HSE06 gives interstitial H near the interface of pseudomorphic Ge on Si(001) (0.0 Å into the Si from interface 1, bonded to 1 Ge + 1 Si at charge +1, bonded to 1 Si at charge -1) (remark: one site in one model; one charge is only metastable; this method missed its lab check) a transition level above valence band of Si (0/-1) of 0.63 eV and a transition level below conduction band of Si (0/-1) of 0.50 eV.
r2SCAN gives interstitial H near the interface of HfO2/SiO2 on Si(110) (0.1 Å into the Si from interface 1, the upper (110) face of Si against SiO2, bonded to 1 O at charge +1, bonded to 1 Si at charge -1) (remark: one site in one model; a metastable level in HSE06; its rebonding leaves an atom further out short of a bond; the same calculation in HSE06 missed its lab check) a transition level above valence band of Si (0/-1) of 0.68 eV.
HSE06 gives a Si vacancy near the interface of SiO2 on Si(111) (0.9 Å into the Si from interface 1, at a site bonded to 1 O + 3 Si) (remark: one site in one model; one charge is only metastable; includes a wider rearrangement of the stack; the carrier is trapped on other atoms nearby; its rebonding leaves an atom further out short of a bond; this method missed its lab check) a transition level above valence band of Si (-1/-2) of 1.62 eV, a transition level below conduction band of Si (-1/-2) of -0.49 eV, a transition level above valence band of amorphous SiO2 (-1/-2) of 5.12 eV and a transition level below conduction band of amorphous SiO2 (-1/-2) of 2.35 eV.
TASK predicts that interstitial O near the HfO2/Si(001) interface (0.7 Å into the Si from interface 1, the upper (001) face of Si against HfO2, bonded to 2 Hf + 1 Si at charge 0, bonded to 3 Hf at charge -2) (remark: one site in one model; a metastable level in HSE06; includes a wider rearrangement of the stack; its rebonding leaves an atom further out short of a bond; not converged with the cell's size; its depth differs with its charge; the same calculation in HSE06 missed its lab check) has a transition level above valence band of Si (-1/-2) of 0.12 eV.
r2SCAN gives interstitial H near the interfaces of the Si(001)/SiO2/ZrO2 stack (2.4 Angstrom into the amorphous ZrO2 layer from interface 2, the first SiO2–ZrO2 interface, bonded to 1 O at charge +1, to 2 Zr at charge -1) (remark: one site in one model; not converged with the cell's size; the same calculation in HSE06 missed its lab check) a transition level above valence band of Si (+1/-1) of 0.37 eV.
TASK gives V_Si with 2 H atoms added, near the interface of Si4O5N2 on Si(001) (1.0 Å from interface 1 on the Si side) (remark: one site in one model; one charge is only metastable; includes a wider rearrangement of the stack; the same calculation in HSE06 missed its lab check) a transition level above valence band of Si (+2/0) of -0.65 eV, a transition level above valence band of Si (+1/0) of -1.00 eV, a transition level above valence band of Si (0/-1) of 1.82 eV and a transition level above valence band of Si (0/-2) of 1.63 eV.
r2SCAN gives interstitial O near the interfaces of the Si(001)/SiO2/Hf0.5Zr0.5O2 stack (1.9 Å into the amorphous Hf0.5Zr0.5O2 from interface 2, the first interface of SiO2 with Hf0.5Zr0.5O2, bonded to 2 Hf + 1 O at charge 0, bonded to 2 Hf + 1 Zr at charge -2) (remark: one site in one model; one charge is only metastable; the same calculation in HSE06 missed its lab check) a transition level above valence band of Si (0/-2) of -1.74 eV.
r2SCAN gives an O vacancy near the interface of Si2N2O on Si(001) (1.8 Å into the amorphous Si2N2O from interface 2, at a site bonded to 2 Si) (remark: one site in one model; one charge is only metastable; the defect moves or rebonds away from this site; its rebonding leaves an atom further out short of a bond; the same calculation in HSE06 missed its lab check) a transition level above valence band of Si (+2/+1) of -1.15 eV.
HSE06 gives an N vacancy decorated with 2 H atoms in the interfacial region of Si3N4 on Si(001) (2.1 Å into the a-Si3N4 from interface 1) (remark: one site in one model; one charge is only metastable; includes a wider rearrangement of the stack; the defect moves or rebonds away from this site; this method missed its lab check) a transition level above valence band of Si (0/-1) of -0.63 eV.
HSE06 gives Cu on Si's site near the interface of pseudomorphic Si0.75Ge0.25 on Si(001) (2.0-Å depth into Si0.75Ge0.25 relative to interface 1, bonded to 4 Si atoms) (remark: one site in one model) a transition level above valence band of Si (-1/-2) of 0.98 eV and a transition level below conduction band of Si (-1/-2) of 0.14 eV.
TASK gives a near-interface Si dangling bond (back-bonds to 2 Si, 1 O) with its Si replaced by Sb, Al2O3 on Si(001) (0.6 Å deep in Si, interface 2, bottom Si(001)/Al2O3 interface) (remark: one site in one model; the same calculation in HSE06 missed its lab check) a transition level above valence band of Si (-1/-2) of 0.94 eV.